ZnCs2Si (Cmcm, No. 63), neutral cesium vacancy, 32 atoms per supercell / r2SCAN+D4 (remark: doubtful: the moment doesn't fit the electron count, so bands are partly filled on this k-mesh) / total magnetic moment per cell 0.839 μB / maximum atom-resolved spin moment 0.068 μB